First-principles data

With transition-state theory on rev-vdW-DF2//r²SCAN+rVV10, we obtain for tetraisopropoxohafnium adsorbed on a full inhibitor layer of aniline (bound by aniline → C6H6N* + ½ H2; 2.7 per nm²) on clean W(110) (1.48 nm² periodic slab, gas held at 10 Pa) (remark: not checked against measurements; with estimated vibrations) a common logarithm of the fraction of sites occupied by the intact molecule at equilibrium at 250 °C, disregarding reactions of -5.6. With transition-state theory on optB88-vdW//r²SCAN+rVV10, we obtain for MoCl5 adsorbed on a full inhibitor layer of diethyl disulfide (bound by Et2S2 → 2 C2H5S*; 2.8 per nm²) on TiN(100) (clean surface) (1.78 nm² periodic slab, gas held at 10 Pa) (remark: not checked against measurements; its electronic state is in doubt; the adsorbed precursor is ionized, so this holds only at about one per cell; with estimated vibrations) a common logarithm of the fraction of sites occupied by the intact molecule at equilibrium at 400 °C, disregarding reactions of -3.1. Calculations on H2 adsorbed on amorphous SiO2 with 4.1 OH per nm², carrying the product of O-H* + Mo(MeCp)(CO)2(NO) → O-Mo(CO)2(NO)* + MeCpH (1.45 nm² cell, gas at 10 Pa) with transition-state theory on ωB97M-V//r²SCAN+rVV10 (remark: not checked against measurements; one patch of a glass that a learned potential made; the slab has a lower form) yield a common logarithm of the fraction of sites occupied by the intact molecule at equilibrium at 250 °C, disregarding reactions of -7.4. Calculations on Si2Cl6 adsorbed on a full inhibitor layer of aniline (bound by aniline → C6H6N* + ½ H2; 5.4 per nm²), less one molecule per cell, on clean Cu(111) (1.48 nm² periodic slab, gas held at 10 Pa) with transition-state theory on r²SCAN+rVV10 (remark: not checked against measurements; with estimated vibrations) yield a common logarithm of the fraction of sites occupied by the intact molecule at equilibrium at 400 °C, disregarding reactions of -10.6. Calculations on H2 adsorbed on a full inhibitor layer of butyltrihydroxysilane (bound by Si(nBu)(OH)3 + NH2* → SiC4H11O3* + NH3; 3.4 per nm²) on a-Si<sub>3</sub>N<sub>4</sub> surface bearing 4.3 NH<sub>2</sub> groups and 4.3 NH groups per nm² (1.16 nm² periodic slab, gas held at 10 Pa) with transition-state theory on HSE06-D3(BJ)//r²SCAN+rVV10 (remark: r2SCAN+rVV10 missed its lab check on layers' densities and losses; one patch of a glass that a learned potential made; the slab has a lower form) yield a common logarithm of the fraction of sites occupied by the intact molecule at equilibrium at 250 °C, disregarding reactions of -8.6. Calculations on tetraisopropoxohafnium adsorbed on a full inhibitor layer of bis(dimethylamino)dimethylsilane (bound by SiMe2(NMe2)2 + H* → SiC4H12N* + C2H7N; 1.7 per nm²) on amorphous HfO<sub>2</sub> with 6.7 OH per 100 Å² of surface (1.19 nm² periodic slab, gas held at 10 Pa) with transition-state theory on optB88-vdW//r²SCAN+rVV10 (remark: not checked against measurements; crowded by its periodic images; one patch of a glass that a learned potential made; with estimated vibrations) yield a common logarithm of the fraction of sites occupied by the intact molecule at equilibrium at 250 °C, disregarding reactions of -3.4. Calculations on HfCl4 adsorbed on rutile SnO<sub>2</sub>(110), hydroxylated (terminal OH: 4.7 nm⁻², bridging OH: 4.7 nm⁻²) (1.29 nm² periodic slab, gas held at 10 Pa) with transition-state theory on rev-vdW-DF2//r²SCAN+rVV10 (remark: not checked against measurements; sensitive to the slab's thickness) yield a common logarithm of the fraction of sites occupied by the intact molecule at equilibrium at 250 °C, disregarding reactions of -0.2. With transition-state theory on optB88-vdW//r²SCAN+rVV10, we obtain for tetrakis(dimethylamido)hafnium adsorbed on a full inhibitor layer of ethanol (bound by EtOH + OH* → C2H5O* + H2O; 5.7 per nm²) on wurtzite-structure (B4) CoO(0001) with 5.7 bridging OH per nm², standing in for the native oxide of cobalt (1.40 nm² periodic slab, gas held at 10 Pa) (remark: not checked against measurements; this method nearly closes the oxide's gap; with estimated vibrations) a common logarithm of the fraction of sites occupied by the intact molecule at equilibrium at 250 °C, disregarding reactions of -7.6. Calculations on (cyclopentadienyl)tris(dimethylamido)hafnium adsorbed on a full inhibitor layer of butyltrihydroxysilane (bound by Si(nBu)(OH)3 → SiC4H11O3* + ½ H2; 5.1 per nm²), less one molecule per cell, on bare Ru(0001) (1.57 nm² cell, gas at 10 Pa) with transition-state theory on optB88-vdW//r²SCAN+rVV10 (remark: not checked against measurements; the reference layer relaxed to a lower form; with estimated vibrations) yield a common logarithm of the fraction of sites occupied by the intact molecule at equilibrium at 250 °C, disregarding reactions of -7.0. Calculations on MoCl5 adsorbed on a full inhibitor layer of trimethoxy(phenyl)silane (bound by SiPh(OMe)3 + H* → SiC8H11O2* + CH4O; 1.8 per nm²), less one molecule per cell, on amorphous Al<sub>2</sub>O<sub>3</sub> with 7.2 OH per 100 Å² of surface (1.11 nm² periodic slab, gas held at 10 Pa) with transition-state theory on rev-vdW-DF2//r²SCAN+rVV10 (remark: not checked against measurements; one patch of a glass that a learned potential made; the slab has a lower form; with estimated vibrations) yield a common logarithm of the fraction of sites occupied by the intact molecule at equilibrium at 400 °C, disregarding reactions of -3.4. With transition-state theory on optB88-vdW//r²SCAN+rVV10, we obtain for H2 adsorbed on O-MoO<sub>2</sub>Br*-bearing amorphous WO<sub>3</sub> surface (4.1 OH per nm², representing native WOx) formed by O-H* + MoO<sub>2</sub>Br<sub>2</sub> → O-MoO<sub>2</sub>Br* + HBr (1.46 nm² periodic slab, gas held at 10 Pa) (remark: not checked against measurements; one patch of a glass that a learned potential made) a common logarithm of the fraction of sites occupied by the intact molecule at equilibrium at 250 °C, disregarding reactions of -6.9. Calculations on Mo(C6H6)2 adsorbed on amorphous MoO<sub>3</sub> slab with a surface OH density of 4.1 per nm², modeling the native oxide on molybdenum (1.46 nm² periodic slab, gas held at 10 Pa) with transition-state theory on rev-vdW-DF2//r²SCAN+rVV10 (remark: not checked against measurements; a structure isn't fully relaxed; one patch of a glass that a learned potential made) yield a common logarithm of the fraction of sites occupied by the intact molecule at equilibrium at 250 °C, disregarding reactions of 0.0. With transition-state theory on r²SCAN+rVV10, we obtain for tetrakis(dimethylamido)hafnium adsorbed on a full inhibitor layer of butanethiol (bound by BuSH + OH* → C4H9S* + H2O; 3.8 per nm²), less one molecule per cell, on amorphous-like RuO<sub>2</sub> layer on Ru(0001) with 3.8 surface OH per nm² (modelling Ru's native oxide) (1.57 nm² periodic slab, gas held at 10 Pa) (remark: not checked against measurements; its electronic state is in doubt; one patch of a glass that a learned potential made; the reference layer relaxed to a lower form; with estimated vibrations) a common logarithm of the fraction of sites occupied by the intact molecule at equilibrium at 250 °C, disregarding reactions of -4.2. Calculations on MoCl5 adsorbed on a full inhibitor layer of 3-hexyne (bound by hexyne → C6H9* + ½ H2; 3.2 per nm²) on bare cubic TaN(100), distorted (1.54 nm² cell, gas at 10 Pa) with transition-state theory on rev-vdW-DF2//r²SCAN+rVV10 (remark: not checked against measurements; each molecule is taken to wait as the bound ion; its electronic state is in doubt; the adsorbed precursor is ionized, so this holds only at about one per cell; the ideal slab's distortion is peculiar to this cell; with estimated vibrations) yield a common logarithm of the fraction of sites occupied by the intact molecule at equilibrium at 400 °C, disregarding reactions of -3.3. Calculations on H2 adsorbed on Si(100)-(2×1), with one H on each dimer atom, carrying the product of Ru(PhEt)(Et-chd) → Ru(PhEt)* + Et-chd (1.18 nm² cell, gas at 10 Pa) with transition-state theory on rev-vdW-DF2//r²SCAN+rVV10 (remark: not checked against measurements; the precursor's own reaction is doubtful) yield a common logarithm of the fraction of sites occupied by the intact molecule at equilibrium at 250 °C, disregarding reactions of -7.3.